First-principles data

bilayer of a-HfO2 on top of a-InGa3Zn2O8, O atom (bonded to 2 Ga at 1.83 to 1.84 Å and 1 In at 2.25 Å; 2.9 Å from the defect's centre; 5.0 Å into the amorphous InGa3Zn2O8 from the interface) at an O vacancy (charge 0; 2.5 Å into the amorphous InGa3Zn2O8 from the interface) in a stack; HSE06 ΔSCF (remark: atoms' shifts narrowly missed their lab check; one small model of the interface); O 1s BE shift (reference: mean peak position inside the amorphous InGa3Zn2O8, defect absent) 0.21 eV
β-Si3N4(0001) termination carrying 6.0 NH2 + 6.0 NH per nm², O atom (in C5MoO5; bonded to C; 5.4 Å above the adsorbate-free surface's top heavy atom) of the adsorbed product of the step Mo(CO)6 → Mo(CO)5* + CO, adsorbed at an areal density of 0.67/nm²; PBEsol ΔSCF on r2SCAN+rVV10 geometries (remark: not checked against measurements; the product may have lower forms); core-level O 1s binding-energy shift (relative to O bonded to C in gaseous hexacarbonylmolybdenum) -3.12 eV
low-density a-InGaZnO4 (ρ = 5.53 g/cm³), hydroxyl's O at interstitial H (charge -1; with two electrons trapped on metals); r2SCAN ΔSCF (remark: a learned potential made the glass; without the cell's charged background, about 0.2 eV higher per unit of positive charge; some sites may ionize in a larger cell; some sites aren't minima in HSE06; most sites include a lasting rearrangement of the glass; most sites are probably less stable than at charge +1); O 1s ⟨ΔEb⟩ over 32 sites (zero at the mean O binding energy of the film without defects) 1.03 eV; O 1s chemical shift with respect to the average O 1s binding energy in the defect-free film, lowest of 32 sites -0.04 eV; O 1s core-level binding energy shift relative to the O average in the defect-free film (maximum over 32 sites) 2.42 eV; O 1s core-level shift (CLS) from the mean O 1s binding energy of the defect-free film, averaged over the 5 sites with 1 Ga and 1 Zn nearest neighbours 1.35 eV; average O 1s binding energy shift of the 3 O atoms coordinated by 2 In, with respect to the O average in the defect-free film 0.47 eV; average O 1s binding energy shift of the 3 O atoms coordinated by 3 In, with respect to the O average in the defect-free film 0.62 eV
bilayer of a-ZrO2 on top of a-Al2O3, O atom (bonded to 1 Al at 1.88 Å and 2 Zr at 2.05 to 2.14 Å; 2.8 Å from the defect's centre; 1.7 Å into the amorphous ZrO2 from the interface) at an O vacancy (charge +2; 3.1 Å into the amorphous ZrO2 from the interface) in a stack; PBEsol ΔSCF on HSE06 geometries (remark: atoms' shifts narrowly missed their lab check; one small model of the interface; includes a wider rearrangement of the stack); O 1s BE shift (reference: mean peak position inside the amorphous ZrO2, defect absent) 1.10 eV; initial-state contribution to the O 1s core-level shift relative to the mean line position inside defect-free amorphous ZrO2 0.74 eV; final-state shift ΔEFS(O 1s) vs. the mean line inside a-ZrO2 without the defect 0.36 eV
bilayer of a-SiO2 on top of a-InGaZnO4, O atom (bonded to 2 Ga at 1.84 Å and 1 In at 2.34 Å; 1.7 Å from the defect's centre; 3.9 Å into the amorphous InGaZnO4 from the interface) at a Ga vacancy with added H (charge -2; 2.9 Å into the amorphous InGaZnO4 from the interface) in a stack; r2SCAN ΔSCF on HSE06 geometries (remark: atoms' shifts narrowly missed their lab check; one small model of the interface; includes a wider rearrangement of the stack); change in the same atom's O 1s binding energy on introducing the defect -1.21 eV
amorphous SiO2 with 4.1 OH per nm², O atom (in a molecule with no bond to the surface; bonded to C and Si; one of 4 alike) of intact adsorbed Si(OEt)4, coverage 0.69 per nm²; HSE06 ΔSCF on r2SCAN+rVV10 geometries (remark: not checked against measurements; one small patch, and a learned potential made the glass; the surface is metastable, as it has a lower form); ΔBE(O 1s) vs. O bonded to C and Si in TEOS(g) 0.36 eV
amorphous In-Ga-Zn oxide (In:Ga:Zn = 4:1:1), hydroxyl's O at an O vacancy holding two H (charge +2); HSE06 ΔSCF on r2SCAN geometries (remark: a learned potential made the glass; without the cell's charged background, about 0.2 eV higher per unit of positive charge; some sites include a lasting rearrangement of the glass); O 1s ⟨ΔEb⟩ over 4 sites (zero at the mean O binding energy of the film without defects) 1.43 eV; O 1s chemical shift with respect to the average O 1s binding energy in the defect-free film, lowest of 4 sites 1.24 eV; O 1s core-level binding energy shift relative to the O average in the defect-free film (maximum over 4 sites) 1.80 eV
bilayer of a-HfO2 on top of a-InGaZn4O7, O atom (bonded to 3 Zn at 1.90 to 2.03 Å and 1 Hf at 2.42 Å; 2.6 Å from the defect's centre; 1.2 Å into the amorphous InGaZn4O7 from the interface) at an O vacancy with added NH (charge 0; 1.2 Å into the amorphous InGaZn4O7 from the interface) in a stack; r2SCAN ΔSCF on HSE06 geometries (remark: atoms' shifts narrowly missed their lab check; one small model of the interface); O 1s BE shift (reference: mean peak position inside the amorphous InGaZn4O7, defect absent) -0.08 eV
HfO2 on (001)-oriented Si, O atom (bonded to 3 Hf at 2.01 to 2.18 Å; 3.7 Å from the defect's centre; 3.1 Å into the amorphous HfO2 from the interface) at an O vacancy (charge +1; spin moment 1 μB; 0.9 Å into the amorphous HfO2 from the interface) in a stack; HSE06 ΔSCF (remark: atoms' shifts narrowly missed their lab check; one small model of the interface; the mean of any spin-split line); change in the same atom's O 1s binding energy on introducing the defect 0.36 eV
amorphous In-Ga-Zn oxide (In:Ga:Zn = 1:3:6), O atom (neighbours Ga at 1.83 Å (which has 4 O), Zn at 1.99 Å (4 O), Zn at 2.08 Å (5 O), Ga at 2.21 Å (5 O)), defect-free, quenched sample 2; HSE06 ΔSCF on r2SCAN geometries (remark: not checked against measurements; a learned potential made the glass); O 1s core-level binding energy shift relative to the O average in the defect-free film 0.10 eV
alpha-aluminum(III) oxide, complex of a native O interstitial and a native O interstitial, charge 0, atom: O with 1 O at 1.38 Å and 2 Al at 1.75 to 1.80 Å, part of the defect; r2SCAN ΔSCF (remark: such values missed their lab check); O 1s core-level shift (CLS) referenced to the ideal bulk crystal 1.59 eV; initial-state contribution to the O 1s core-level shift relative to the perfect crystal 1.41 eV; final-state contribution to the O 1s core-level shift relative to the perfect crystal 0.18 eV
bilayer of a-Al2O3 on top of a-Si3N4, O atom (bonded to 3 Al at 1.74 to 1.81 Å; 4.7 Å into the amorphous Al2O3 from the interface) in a stack; r2SCAN ΔSCF on HSE06 geometries (remark: atoms' shifts narrowly missed their lab check; one small model of the interface); O 1s BE shift (reference: mean peak position inside the amorphous Al2O3 film) 0.30 eV
HfO2/SiO2/Si(001), O atom (bonded to 2 Si at 1.63 Å with an angle of 135°; 2.9 Å into the amorphous SiO2 from the Si/SiO2 interface at the channel's upper face) in a stack; PBEsol ΔSCF on HSE06 geometries (remark: atoms' shifts narrowly missed their lab check; one small model of the interface); O 1s core-electron binding-energy shift ΔEb against the interior average of the amorphous SiO2 on the top face of the channel 0.02 eV; O 1s initial-state shift with respect to the average binding energy in the interior of the amorphous SiO2 on top of the channel -0.03 eV; final-state term of ΔBE(O 1s) vs. avg. BE inside a-SiO2 on the channel's top side 0.05 eV
Al2O3 on GaN(0001), O atom (bonded to 2 Al at 1.81 to 1.90 Å and 1 Ga at 1.87 Å; 2.7 Å from the defect's centre; 0.8 Å into the amorphous Al2O3 from the interface at the Ga face (0001) of GaN) at an O vacancy (charge 0; 0.8 Å into the amorphous Al2O3 from the interface at the Ga face (0001) of GaN) in a stack; r2SCAN ΔSCF on HSE06 geometries (remark: atoms' shifts narrowly missed their lab check; one small model of the interface; the glass has partly ordered); O 1s BE shift (reference: mean peak position inside the amorphous Al2O3, defect absent) -0.86 eV
amorphous In-Ga-Zn-O (In:Ga:Zn = 2:1:1), O atom (neighbours Ga at 1.90 Å (which has 4 O), In at 2.12 Å (5 O), In at 2.29 Å (6 O), In at 2.32 Å (5 O)), undefected host, quenched structure no. 5; r2SCAN ΔSCF (remark: not checked against measurements; a learned potential made the glass); O 1s core-level binding energy shift relative to the O average in the defect-free film 0.35 eV
clean Rh(111) surface, O atom (bonded to S) of intact adsorbed SO2, adsorbed at an areal density of 1.01/nm²; PBEsol ΔSCF on r2SCAN+rVV10 geometries (remark: not checked against measurements); O 1s binding energy plus the adsorbate-free surface's work function minus the 1s binding energy of O bonded to S in gaseous SO2 -4.56 eV